an isolated pair of neutral He and Tl atoms, lowest electronic state found, relative to the separate atoms | scalar-relativistic Hartree-Fock (remark: not checked against measurements) | interaction energy at a separation of 0.35 Å: 750.3 eV | interaction energy at a separation of 0.4 Å: 531.8 eV | interaction energy at a separation of 0.45 Å: 384.8 eV | interaction energy at a separation of 0.5 Å: 284.0 eV
orthorhombic GeAsSe (Pnna, orthorhombic), C(i) | r²SCAN+rVV10 (remark: the spin is unsure; a lower state may be missing) | number of unpaired electrons (q = +1): 1 | number of unpaired electrons (q = 0): 0.0 | number of unpaired electrons (q = -1): 1 | number of unpaired electrons (q = -2): 0.0 | on-site magnetic moment of C in the +1 charge state, integrated over the PAW sphere: 0.01 μB | on-site magnetic moment of C in the -1 charge state, integrated over the PAW sphere: -0.01 μB
clean W(110) surface, reaction BuCN → C5H8N* + H* (by C-H scission; BuCN = pentanenitrile), in-plane cell area 1.13 nm², pressure of the gas 10 Pa | transition-state theory on rev-vdW-DF2//r²SCAN+rVV10 (remark: this method missed its lab check on sticking probabilities) | Arrhenius activation energy for reaction from the adsorbed state (250 °C): 0.62 eV | decadic logarithm of the rate coefficient in s⁻¹ for reaction out of the adsorbed state at 250 °C: 6.4 | log10 of the backward rate constant (s⁻¹) at 250 °C: 4.0 | base-10 logarithm of the reactive sticking coefficient, 250 °C: 0.0
amorphous In-Ga oxide (In:Ga = 3:1), In atom (neighbours O at 2.08, 2.11, 2.16, 2.17 and 2.30 Å; nearest metal In at 3.33 Å; 2.34 Å from the defect) at an O vacancy (charge +1; the missing O was bonded to 3 In; nearest metals In at 2.1 Å, In at 2.3 Å, In at 2.4 Å, In at 2.8 Å and Ga at 3.7 Å) | HSE06 on r²SCAN geometries (remark: a learned potential made the glass; it may ionize in a larger cell; this form is never the stable one in HSE06) | spin-up minus spin-down s-electron count in the atomic PAW sphere: 0.024 electrons | p-orbital spin population in the atom's PAW sphere: 0.018 electrons | d-projected spin population within the atomic PAW sphere: 0.006 electrons
tetragonal LiGe (I41/a, tetragonal), cell and coordinates from the r²SCAN meta-GGA | r2SCAN meta-GGA (remark: its Fermi surface is small, so slight doping could change this greatly) | mean Fermi velocity v_F: 4.25 ×10⁵ m/s
(001) CuCl2, reaction Cu* + 2 Cl* → Cu vacancy + CuCl2(g) at a top Cu atom (originally bonded to 4 Cl), A = 1.67 nm² per surface cell | HSE06-D3(BJ)//r²SCAN+rVV10 (remark: not checked against measurements; a lower magnetic state may exist; its electronic state is in doubt) | ΔE_des of the etch product: 3.71 eV
clean ruthenium (0001) versus OH-terminated amorphous SiO2 (4.1 OH/nm²), initial uptake of bis(cyclopentadienyl)ruthenium after the inhibitor butanal (100 Pa; a layer with a one-molecule gap in each cell wherever it stays), precursor gas at 10 Pa | transition-state theory on r²SCAN+rVV10 (no better than guessing on published processes) (remark: this method missed its lab check on sticking probabilities; first steps on ideal surfaces, not a film's selectivity; one patch of a glass that a learned potential made; the slab has a lower form; this approach missed its lab check on selectivity; uptake on Ru(0001) may be too high) | log10 of the uptake rate ratio of Ru(0001) to SiO2 at 150 °C: 18.2 | log10 of the uptake rate ratio of Ru(0001) to SiO2 at 250 °C: 14.6 | log10 of the uptake rate ratio of Ru(0001) to SiO2 at 350 °C: 12.2
silicon–tantalum neutral-atom pair in isolation, energetically lowest electronic state obtained | scalar-relativistic r²SCAN | E_HOMO at R = 1.2 Å: -4.20 eV | E_HOMO at R = 1.3 Å: -3.80 eV | E_HOMO at R = 1.4 Å: -3.90 eV | E_HOMO at R = 1.5 Å: -4.34 eV | E_HOMO at R = 1.6 Å: -4.38 eV | E_HOMO at R = 1.8 Å: -4.28 eV
gas-phase dissociative ionization e⁻ + Ti(NMe2)(OH) → Ti(NMe2) + OH⁺ + 2 e⁻ | PBE0-D3(BJ)//ωB97X-D3(BJ) (remark: not checked against measurements; a ground state's spin is unsure) | thermodynamic energy threshold E_thr at 0 K: 18.05 eV
gas-phase reaction Hf(MeCp)2(CH3)2 + HOSiH2OSiH2OH → Hf(OSiH2OSiH2OH)(MeCp)(CH3)2 + MeCpH, second reactant: a molecular model of a pair of neighbouring silanols; surface modeled: silica; MeCpH: 1-methylcyclopentadiene | PBE0-D3(BJ)//ωB97X-D3(BJ) (remark: not checked against measurements; a proton relay through the neighboring OH wasn't searched, and can be far lower; another of the model's groups binds in the highest saddle, which may lie too low; part of the path wasn't followed, so the barrier may be higher) | enthalpy of the singlet transition state relative to the separated reactants at 298 K: 36.9 kJ/mol
adlayer of EtCp on Al-terminated RuAl(100), lateral cell area: 1.07 nm² | r²SCAN+rVV10//rev-vdW-DF2 (remark: not checked against measurements) | average formation energy per adsorbed species at 0.9 per square nanometre, relative to CH4 and H2 in the gas phase: 6.75 eV | average formation energy per adsorbed species at 1.9 per square nanometre, relative to CH4 and H2 in the gas phase: 6.70 eV | average formation energy per adsorbed species at 2.8 per square nanometre, relative to CH4 and H2 in the gas phase: 6.71 eV | average formation energy per adsorbed species at 3.7 per square nanometre, relative to CH4 and H2 in the gas phase: 7.08 eV
Me-amd adlayer on Co(0001), 1.33 nm² cell, Me-amd: N,N'-dimethylacetamidinate | RPBE//rev-vdW-DF2 (remark: not checked against measurements; a forced packing, past saturation) | mean energy of formation per adspecies at a surface density of 4.5 nm⁻², relative to CH4(g), NH3(g) and H2(g): 7.27 eV